Calculated properties

We ran DFT (PBEsol) on MgInAlTe4 (space group I-4) and found that its lowest Γ-point phonon frequency excluding acoustic modes (imaginary reported as negative) is 50.75 cm-1, its average electronic part of the relative permittivity is 8.094 and its directionally averaged long-wavelength refractive index is 2.845.

We ran r2SCAN meta-GGA on Cd4MgSeTe4 (space group R3m) and found that its lowest Γ-point phonon frequency excluding acoustic modes (imaginary reported as negative) is 21.60 cm-1, its direction-averaged lattice contribution to the thermal conductivity at 300 K is 4.387 W/m·K, its lattice thermal conductivity perpendicular to the c axis at 300 K is 4.720 W/m·K and its average lattice thermal conductivity of the isotopically pure crystal at 300 K is 4.465 W/m·K.

We ran DFT (PBEsol) on Y2GaSi2 (space group Immm) and found that its lowest Γ-point phonon frequency excluding acoustic modes (imaginary reported as negative) is 114.0 cm-1, its electron-phonon coupling parameter is 0.397 and its electron mean free path at 300 K is 6.757 nm.

We ran HSE06 hybrid DFT on BaCa3S4 (space group P4/mmm) and found that its lowest Γ-point phonon frequency excluding acoustic modes (imaginary reported as negative) is 62.20 cm-1.